DFT results

| Crystal | Symmetry | Case | Functional | Remark | ΔE$_f$ [eV/atom] |
|---|---|---|---|---|---|
| Ga$_3$NPSb | Imm2, no. 44 | - | PBEsol | - | -0.05 |
| Zr2NiAu3Al2 | P3m1 | - | HSE06 | - | -0.62 |
| C3Sn3Si2 | Cm | - | PET-MAD-S 1.6 (machine-learned potential) | - | 0.59 |
| Nb3VIr4 | I4/mmm | - | r2SCAN | - | -0.57 |
| TiTa$_4$Nb$_5$ | P4/mmm, no. 123 | - | r2SCAN+SOC | doubtful: it includes the strain energy of another functional's geometry | 0.02 |
| Ba$_6$PN$_2$ | C2/m, no. 12 | - | r2SCAN+D3(BJ) | doubtful: it includes the strain energy of another functional's geometry | -0.71 |
| Si$_2$Te$_2$I | P$\bar{1}$, no. 2 | freestanding sheet, 1-layer slab | r2SCAN+D3(BJ) | - | -0.16 |
| NaLi2AgI4 | Aem2 | - | PET-MAD-S 1.6 (machine-learned potential) | - | -1.24 |
| TaNbCo2P2 | Pmn21 | - | PBEsol | - | -0.98 |
| Mn$_2$Rh$_3$Sb | P$\bar{3}$m1, no. 164 | - | r2SCAN | - | -0.54 |
| Mn$_2$In$_3$ | P4/m, no. 83 | - | r2SCAN | not the ground state | 0.03 |
| MoSeTe | Pnnm, no. 58 | freestanding sheet, 1-layer slab | LDA | doubtful: it includes the strain energy of another functional's geometry | -0.38 |
| Ta$_7$Nb$_5$Cr$_4$ | P$\bar{4}$3m, no. 215 | - | PET-OMat-S (machine-learned potential) | - | 0.07 |
| Ti$_3$Fe$_2$Ga | P4/mmm, no. 123 | - | PBEsol | - | -0.44 |
| HfS$_2$Cl$_2$ | C2/m, no. 12 | - | vdW-DF3-opt2 | doubtful: it includes the strain energy of another functional's geometry | -1.58 |
| Ti$_3$Mn$_5$ | Im$\bar{3}$m, no. 229 | - | MACE-MPA-0 (machine-learned potential) | - | -0.21 |
| Nb5Ir4Pd | P4/mmm | - | SevenNet-0 (machine-learned potential) | - | -0.44 |
| Ba$_6$Sr$_5$CaMg$_4$ | C2/m, no. 12 | - | PBEsol | - | -0.02 |
| Al2Nb2C3 | C2/m | - | rVV10 | doubtful: it includes the strain energy of another functional's geometry | 0.01 |
| In3Ga2P5 | Imm2 | - | r2SCAN+D3(BJ)-ATM | - | -0.41 |
| In$_3$Al$_2$P$_2$As$_3$ | Imm2, no. 44 | - | PET-OMat-S+D3(BJ) (machine-learned potential) | - | -0.27 |
| SnPb$_2$Si$_3$C$_4$Ge$_2$ | P1, no. 1 | - | MS2 | doubtful: it includes the strain energy of another functional's geometry | 0.67 |
| IrAsTe | P2$_1$3, no. 198 | - | PBEsol | - | -0.46 |
| Mg$_4$ZnSe$_5$ | I$\bar{4}$m2, no. 119 | - | BLYP | doubtful: it includes the strain energy of another functional's geometry | -1.32 |